r²SCAN gives HfZr2S2Se4 (Cm) (remark: doubtful: it includes the strain energy of another functional's geometry) a formation energy of -1.7 eV per atom.

PET-OMAD-S (machine-learned potential) gives AgAu2Pd9 (P4/mmm) a bulk modulus of 168 GPa.

HSE gives the (10-10) surface of Ti3Ni3GeSi2 (P-62m) (15.8 Å film) a work function of 3.5 eV.

DFT-LDA gives a (100) slab of AlTa4Si (I422) (12.4 Å thick) a density of states within about 0.2 eV of the Fermi level of 0.769 states/eV per atom.

PET-OMat-S (machine-learned potential) gives CoCu2Al3 (P3m1) a lowest optical phonon at the zone centre (negative if imaginary) of 64.49 cm⁻¹.

PET-MAD-S 1.6+D3(BJ) (machine-learned potential) predicts that a calcium atom occupying a strontium lattice site (Ca(Sr)) (site 2 of 2) in Sr4Ba3O7 (Immm) (sublattice concentration 1/8) has a substitution energy of 0.0 eV.

r²SCAN gives ordered Zr1.25Ti0.75N (Pmm2) a lattice constant a of 3.209 Å, a lattice constant b of 7.379 Å and a lattice constant c of 7.500 Å.

DFT-LDA gives the (11-20) surface of TiCuAl (P-6m2) (6.3 Å film) a density of states within about 0.2 eV of the Fermi level of 1.099 states/eV per atom.

HSE gives ordered LaScHf0.5Zr0.5Pt2 (C222) a density of states within about 0.4 eV of the Fermi level of 0.697 states/eV per atom, a shear modulus (Hill average) of 27.73 GPa, a Young's modulus (Hill average) of 76.82 GPa, a highest zone-centre vibration of the computed cell of 269.7 cm⁻¹, a Poisson's ratio (Hill average) of 0.385 and a longitudinal speed of sound in a polycrystal of 3.810 km/s.

PET-MAD-S 1.6 (machine-learned potential) predicts that MoIr6Ga (P4/mmm) has a formation energy of -0.3 eV per atom.

optPBE-vdW gives a silicon atom occupying a gallium lattice site (Si(Ga)) in ordered Ca2AgIn0.5Ga0.5 (R-3m) (sublattice concentration 1/4) (remark: doubtful: it includes the strain energy of another functional's geometry) a substitution energy of 0.0 eV.

GGA-PBEsol predicts that a neutral I vacancy in Ag2CdI4 (I-42m) (35-atom cell, from the pure elements) has a formation energy of 2.8 eV.

r²SCAN gives Ga2Co2Ge (P-3m1) a volume of 13 Å³ per atom.

r²SCAN predicts that neutral platinum on the copper site (Pt(Cu)) (next to 8 Cu, 3 Ni and 1 Pt) in Cu6NiPt (C2/m) (32-atom simulation cell) has a mean outward shift of the defect site's first shell of neighbours of 0.041 Å and a largest shift of a host atom of 0.079 Å.

GGA-PBEsol gives Ga substituting for Rh in SrRhPF (P4/nmm) (1 in 8) a substitution energy of 1.6 eV.

r²SCAN gives neutral aluminum on the phosphorus site (Al(P)) in AlNaPO4F (C2/c) (48-atom simulation cell) a net spin moment of the cell of 2 μB and a largest spin moment on one atom of 0.421 μB.